Simulation summary

compound	symmetry	case	method	remark	result
P21/c Hf0.5Zr0.5O2 with 12.5% of the cations replaced by Y and 12.5% by Nb	-	fully relaxed, single Hf12Zr12Y4Nb4O64 SQS	PBEsol	not checked against measurements	tr(ε_∞)/3 5.27
3C-SiC	F-43m, #216	vanadium substituting for carbon, chemical potentials referenced to the elemental phases	rev-vdW-DF2 with HSE06 band edges	not checked against measurements	formation energy (E_F = E_g/2) 5.90 eV; favored charge state for the Fermi level at the gap center 2 e
initially bare wurtzite-structure ZnO(10-10) in which each of 6.0 O per nm² has been replaced by 2 F	-	reaction O(surface) + 2 HF(g) → 2 F(surface) + H2O(g), in-plane supercell area: 1.34 nm2	rev-vdW-DF2//r2SCAN+rVV10	not checked against measurements	average reaction energy from zero to this coverage -1.50 eV; interval-averaged reaction energy (coverage from 4.5/nm² to the current coverage) -1.98 eV
single V atom on S-deficient freestanding monolayer 1H-WS2, two neighbouring S atoms removed from the top surface	-	-	rev-vdW-DF2 on r2SCAN+rVV10 geometries	the same calculation in r2SCAN+rVV10 missed its lab check	adsorption energy at the most stable site, relative to the isolated atom (positive = bound) 4.35 eV; saddle-point energy for passing through, measured from the free-atom limit -1.40 eV; ΔE_min (ref. adatom on pristine sheet) -2.14 eV; energy of the penetration transition state referenced to the adatom on the pristine sheet 0.80 eV
monoclinic Ga2O3	-	nearest-neighbor Al_Ga–O_i pair, charge -1, spin 1/2, on the Ga site with 6 O at a mean 2.00 Å, about C1 symmetry, nucleus: Ga with 6 O at 1.93 to 2.15 Å, 2.54 Å from the atom with the most spin	PBEsol on HSE06 geometries	this charge is never the stable one	C_Q(⁶⁹Ga) 19.6 MHz; Voronoi atomic spin population ρ -0.003 electrons
pristine W(110)	-	reaction Mo(PhEt)2 → C16H19Mo* + H* (by C-H scission; Mo(PhEt)2 = bis(ethylbenzene)molybdenum) at a full inhibitor layer of ethanol (bound by EtOH → C2H5O* + ½ H2; 6.7 per nm²), 1.48 nm² periodic slab model	r2SCAN+rVV10	an unconfirmed saddle	reacting C–H bond distance at the saddle point 1.53 angstrom; reacting H–W bond distance at the saddle point 2.17 angstrom; reacting C–W bond distance at the saddle point 2.47 angstrom
a Si dangling bond (backed by three C) near the interface of SiO2 on the polar faces of 4H-SiC (model 3)	-	0.6 Å into the 4H-SiC from interface 1, the Si face, (0001), of 4H-SiC against SiO2, total charge +1, reaction: Si-H + H on an anion → bare Si + H2	r2SCAN	one path at one site in one model; the same calculation in HSE06 missed its lab check	activation energy for the reverse reaction, E_a,r 0.47 eV
amorphous indium gallium zinc oxide with an atomic ratio of In:Ga:Zn = 1:3:2	-	Ga atom (bonded to 4 O; 3.82 Å from the defect) at an O vacancy holding two H (charge +2; as one H on metal and a hydroxyl; the missing O was bonded to 1 In, 1 Ga and 2 Zn; nearest metals Ga at 1.7 Å, Zn at 2.1 Å, Zn at 2.3 Å, In at 2.8 Å and Ga at 3.5 Å)	LAK on r2SCAN geometries	such values missed their lab check; a learned potential made the glass	nuclear quadrupole coupling constant C_Q of ⁷¹Ga 13.6 MHz
stepped Mo(110) with a single Mo adatom and a close-packed step having Mg at every second edge position	-	-	transition-state theory on RPBE with r2SCAN+rVV10's prefactor	the same calculation in r2SCAN+rVV10 missed its lab check on barriers; the adatom is metastable, as it's lower once it enters or rearranges the surface; the added element's arrangement is assumed	k_edge per path for hopping along the step foot (T = 25 °C) 0.00059 s⁻¹; k_edge per path for hopping along the step foot (T = 100 °C) 0.76 s⁻¹; k_edge per path for hopping along the step foot (T = 250 °C) 2700 s⁻¹; k_edge per path for hopping along the step foot (T = 400 °C) 250000 s⁻¹
Ga/F co-substituted tetragonal ZrO2 of space group P42/nmc, with Ga on 6.25% of cation sites and F on 3.12% of anion sites	-	fully relaxed, single Zr30Ga2O62F2 SQS	r2SCAN	the same calculation in r2SCAN+rVV10 missed its lab check	total energy difference with respect to the polar Pca2_1 polymorph 7.4 meV per formula unit
aqueous cleavage of the Si-O bond of Si(C3H7)(OH)2-OSiH3 (a cluster model of a low-k film or a silane's monolayer) by acid hydrolysis with H3O⁺	-	3 additional explicit water molecules, 1 M etchant, associative mechanism	ωB97M-V/C-PCM//B3LYP-D4	this method missed its lab check; in ωB97M-V/SMD it lies below a neighboring minimum, so is no barrier from that side; probably too high, as the hydronium must stay beside the bond	Gibbs activation energy ΔG‡ of TS1 measured from the separate reactants (2 H transfers with formation of the Si-O bond, 25 °C) 89.3 kJ/mol
the aqueous reaction HOOCCOOH + Zn(OH)(OZn(OH)(H2O)2)(H2O)2 → Zn(OH)(OC(O)(C(O)(OH)))(H2O)2 + Zn(OH)2(H2O)2	-	undissociated molecules at 1 mol/L in pure water, no explicit solvent	ωB97M-V/SMD//B3LYP-D4	checked against only a few measurements	ΔG_rxn at 25 °C -19.9 kJ/mol; electronic energy difference ΔE_el (products minus reactants) -3.4 kJ/mol
a free-standing (101) film of 4 cation layers cut from anatase (I41/amd) TiO2	-	2×1 cell, with 4 H2O taken up on each face per 39 Å² cell	LDA on r2SCAN+rVV10 geometries	the same calculation in r2SCAN+rVV10 missed its lab check	surface formation energy (mean of both faces, relative to the crystal and free H2O at 0 K) -1.21 J m-2; energy of adsorption on the initially bare film, per H2O (negative when energetically favoured) -1.201 eV
gaseous SiMe2(nPr)	-	name: dimethyl(propyl)silicon	CCSD(T)//ωB97X-D3(BJ)	not checked against measurements	vertical ionization energy 7.11 eV; IP_ad 6.07 eV; VEA 0.34 eV; anion VDE 1.51 eV
gaseous Mo(OH)	-	name: hydroxomolybdenum	binary-encounter-Bethe (BEB) theory on Hartree-Fock orbitals with an ωB97M-V threshold	not checked against measurements; Hartree-Fock's electronic state may differ from DFT's	total electron ionization cross section at 50 eV 7.15 Å²; total electron ionization cross section at 70 eV 7.44 Å²; total electron ionization cross section at 100 eV 7.24 Å²; total electron ionization cross section at 200 eV 5.85 Å²; total electron ionization cross section at 500 eV 3.52 Å²; total electron ionization cross section at 1000 eV 2.15 Å²
Ag	Fm-3m	Ir on Ag's site	PBEsol + defect scattering theory	spin-orbit coupling would change it	dρ_0/dc (c → 0) 4.37 μΩ cm per at.%